Calculated properties

Calculations on the attack of aqueous OH⁻, accompanied by N(CH3)4⁺, that breaks the Ge–Ge bond of the Ge cluster model GeH2(OH)-GeH3 (associative route in 1 M pre-associated etchant with 3 extra explicit solvent waters) with ωB97M-V/SMD//B3LYP-D4 (remark: this method missed its lab check; ωB97M-V's barriers for Ge and SiGe are far above those from measured etch rates) yield a gas-phase electronic part of the Gibbs energy barrier at 25 °C of -84.3 kJ/mol, a continuum solvation part of the Gibbs energy barrier at 25 °C of 110.5 kJ/mol, a zero-point part of the Gibbs energy barrier at 25 °C of -6.5 kJ/mol, a thermal enthalpy part of the Gibbs energy barrier at 25 °C of 1.4 kJ/mol and an entropic (-TΔS) part of the Gibbs energy barrier at 25 °C of 48.6 kJ/mol.